Calculations on the Fe-Co-Pd-Ni compound FeCoPdNi in Pmmm, no. 47 with PET-OMat-S (machine-learned potential) yield a bulk modulus B of 180 GPa.